MgO, defect pair of a substitutional Ga impurity at the Mg site and the O vacancy (Ga_Mg–V_O), charge 0, spin 1/2, about C4v symmetry, nucleus: Mg with 6 O at 2.03 to 2.12 Å, 4.25 Å from the atom with the most spin, mean of 4 alike; r2SCAN on HSE06 geometries (remark: the isotropic part lacks core polarization); ²⁵Mg isotropic hyperfine coupling constant: -2.56 MHz; axial component b of the ²⁵Mg hyperfine tensor (A_∥ = A_iso + 2b): -0.20 MHz